Acetylacetone (enol) adsorbed on clean (111) surface of copper (0.88 nm² periodic slab, gas held at 10 Pa) was studied in transition-state theory on rev-vdW-DF2//r2SCAN+rVV10 (remark: this method missed its lab check on desorption), where its log10 of the equilibrium fractional coverage by the intact molecule, ignoring reactions (250 °C) equals -7.8. Within transition-state theory on rev-vdW-DF2//r2SCAN+rVV10, RuO4 adsorbed on a full inhibitor layer of trimethylamine (bound by NMe3 → C3H8N* + ½ H2; 3.2 per nm²), less one molecule per cell, on clean (0001) surface of ruthenium (1.57 nm² periodic slab, gas held at 10 Pa) (remark: not checked against measurements; with estimated vibrations) is found to have a log10 of the equilibrium fractional coverage by the intact molecule, ignoring reactions (250 °C) of 0.0. WF6 adsorbed on a full inhibitor layer of (dimethylamino)trimethylsilane (bound by SiMe3(NMe2) + H* → SiC3H9* + C2H7N; 2.8 per nm²), less one molecule per cell, on amorphous SiO2 surface with an OH density of 4.1 nm⁻² (1.45 nm² periodic slab, gas held at 10 Pa) was studied in transition-state theory on rev-vdW-DF2//r2SCAN+rVV10 (remark: not checked against measurements; one patch of a glass that a learned potential made; the slab has a lower form; with estimated vibrations), where its log10 of the equilibrium fractional coverage by the intact molecule, ignoring reactions (400 °C) equals -10.2. Mo(CO)6 adsorbed on a-Si3N4 (F: 4.3 nm⁻², NH: 4.3 nm⁻²) (1.16 nm² periodic slab, gas held at 10 Pa) was studied in transition-state theory on r2SCAN+rVV10 (remark: not checked against measurements; one patch of a glass that a learned potential made; the slab has a lower form), where its log10 of the equilibrium fractional coverage by the intact molecule, ignoring reactions (250 °C) equals -8.0. Within transition-state theory on rev-vdW-DF2//r2SCAN+rVV10, pentakis(dimethylamido)tantalum adsorbed on bare W(110) (1.13 nm² cell, gas at 10 Pa) (remark: this method missed its lab check on desorption; the adsorbed molecule has a nearly broken bond) is found to have a log10 of the equilibrium fractional coverage by the intact molecule, ignoring reactions (250 °C) of 0.0. Within transition-state theory on r2SCAN+rVV10, isopropoxodimethylaluminium adsorbed on a full inhibitor layer of aniline (bound by aniline + OH* → C6H6N* + H2O; 4.5 per nm²), less one molecule per cell, on amorphous Al2O3 surface with an OH density of 7.2 nm⁻² (1.11 nm² periodic slab, gas held at 10 Pa) (remark: not checked against measurements; one patch of a glass that a learned potential made; the slab has a lower form; with estimated vibrations) is found to have a log10 of the equilibrium fractional coverage by the intact molecule, ignoring reactions (250 °C) of -9.4. Within transition-state theory on optB88-vdW//r2SCAN+rVV10, tetrakis(dimethylamido)hafnium adsorbed on a full inhibitor layer of methanesulfonic acid (bound by MeSO3H + OH* → CH3SO3* + H2O; 4.2 per nm²) on amorphous HfO2 surface with an OH density of 6.7 nm⁻² (1.19 nm² periodic slab, gas held at 10 Pa) (remark: not checked against measurements; one patch of a glass that a learned potential made; with estimated vibrations) is found to have a log10 of the equilibrium fractional coverage by the intact molecule, ignoring reactions (250 °C) of -12.3. Within transition-state theory on rev-vdW-DF2//r2SCAN+rVV10, MoO2Cl2 adsorbed on a full inhibitor layer of butylamine (bound by BuNH2 → C4H10N* + ½ H2; 5.6 per nm²) on clean TiN (100) facet (1.78 nm² periodic slab, gas held at 10 Pa) (remark: not checked against measurements; it binds more strongly between the inhibitors; with estimated vibrations) is found to have a log10 of the equilibrium fractional coverage by the intact molecule, ignoring reactions (400 °C) of -9.2.